DFT results

compound, space group, case, method, energy relative to the unstrained structure [meV atom⁻¹], ⟨σ∥⟩ (tension positive) [GPa]
scandium indium nitride ScIn3N4, "Pm-3m, no. 221", -4.5% isotropic strain within the (001) plane, DFT-PBEsol, 62.03, -19.91